Computed values

DFT (LDA) gives tetragonal intermetallic LiSc (P4/mmm, tetragonal) a volume per atom of 20.2 Å³ per atom.

rev-vdW-DF2 predicts that a (010)-oriented surface of orthorhombic Hf$_{2}$Ti$_{2}$CN (Cmmm, orthorhombic) (7.6 Å film) (remark: doubtful: it includes the strain energy of another functional's geometry) has a specific surface energy of 2.78 J/m2.